First-principles data

Compound, System, Theory, Remark, Result
"magnesium- and zirconium-codoped wurtzite AlN, with 16.7% and 16.7% of cation sites occupied, respectively", "(0001) film at -3% biaxial strain, one quasi-random Al32Mg8Zr8N48 cell", r²SCAN+rVV10, -, "mean Al charge state from Bader partitioning, positive for electron loss 2.50 e; mean Mg charge state from Bader partitioning, positive for electron loss 1.69 e; mean Zr charge state from Bader partitioning, positive for electron loss 2.27 e; mean N charge state from Bader partitioning, positive for electron loss -2.32 e"
a vacancy of S in free-standing monolayer MoSSe (Janus 2H), -, r²SCAN+rVV10, -, thermodynamically stable charge state with the Fermi level at mid-gap 0.00 e
MgF2(110), "reaction Mg* + 2 F* + 2 Sn(acac)2(g) → Mg vacancy + Mg(acac)2(g) + 2 SnF(acac)(g) at a top Mg atom (originally bonded to 5 F), 1.58 nm² cell", RPBE//r²SCAN+rVV10, r2SCAN+rVV10 missed its lab check on which materials etch, overall reaction energy per atom removed 2.03 eV
"electron-induced cleavage of a free MoH(CO)3 molecule into neutral MoH(CO)2, the CO⁺ fragment ion and 2 outgoing electrons", -, ωB97M-V//ωB97X-D3(BJ), not checked against measurements, reaction threshold energy from thermochemistry at 0 K 15.59 eV